With G0W0 from r2SCAN, plus r2SCAN's shift by spin-orbit coupling, we obtain for CsLu7S11 (Cmce) (on the r2SCAN+rVV10 structure) a calculated Eg (direct) of 3.49 eV.
Calculations on rhombohedral AmO6Ra2Ta (R-3, rhombohedral) with r2SCAN yield an electron density-of-states effective mass of 2.2 m_0, a conduction band effective density of states Nc at room temperature of 8.3e+19 cm⁻³, a CB1–CB2 separation within the CBM spin channel of 1.70 eV, a spin splitting between the conduction band edges of 1.47 eV, a hole effective mass mp* of 3.1 m_0 and a valence band DOS mass of 4.7 m_0.
Calculations on Nd2Ir2O7 (Fd-3m) with r2SCAN yield a distance to the convex hull of 0.0 meV/atom, a total DOS at the Fermi energy of 0.20 per eV per atom, a bare electronic specific heat coefficient γ of 5.2 mJ/(mol K²), a net magnetic moment excluding 4f moments of 0.00 μB per formula unit and an E_form (SOC) of -2.208 eV/atom.
With r2SCAN, we obtain for the 197Au Mössbauer spectrum of rhombohedral Au2LiMg4Pd (R-3m, rhombohedral) a Mössbauer quadrupole splitting of gold of -0.13 mm/s, an electric field gradient Vzz at Au of -1.26 ×10²¹ V/m² and an Au-site field-gradient asymmetry parameter of 0.00.
Calculations on samarium replacing scandium in Sc3GaO6 (R-3) (under the most favorable growth conditions for the defect) with r2SCAN with HSE06 band edges yield a formation energy E_f of the defect with charge +1 for a Fermi level at the top of the valence band of 0.52 eV.
With r2SCAN, we obtain for SrAuScSe3 (Cmcm) an electric field gradient Vzz at Au of 11.2 ×10²¹ V/m² and an Au-site field-gradient asymmetry parameter of 0.88.
Calculations on the Fm-3m PbTe(100)/C2/m Al2O3(100) heterointerface with r2SCAN+rVV10 with HSE06 band edges (remark: this method missed its lab check) yield a conduction band lineup (PbTe measured from Al2O3) of -3.15 eV.
With r2SCAN with spin–orbit coupling, we obtain for tetragonal Fe2IrMn (P4/mmm, tetragonal) an Ir orbital moment for magnetization along the c axis of 0.078 Bohr magnetons and an orbital moment μL of Ir for spins parallel to the a axis of 0.046 Bohr magnetons.